Calculations on Y2CrAgC (space group P4/mmm, #123) with r²SCAN yield a N(E) within ~0.4 eV of E_F of 0.419 states/eV per atom, an electron spin polarization in an energy window around E_F of -5.88 % and a highest spin magnetic moment among all atomic sites of 2.489 μ_B.
With optB88-vdW, we obtain for a neutral La vacancy in La2Ir3Ga (space group R-3m, #166) (simulation box of 24 atoms) a N(E) within ~0.4 eV of E_F of 0.571 states/eV per atom.
With PBEsol, we obtain for a neutral Y vacancy in YAlGe (space group I4/mmm, #139) (simulation box of 30 atoms) a N(E) within ~0.4 eV of E_F of 0.389 states/eV per atom.
With PBEsol, we obtain for V6W5Mo (space group C2/m, #12) a N(E) within ~0.4 eV of E_F of 0.868 states/eV per atom.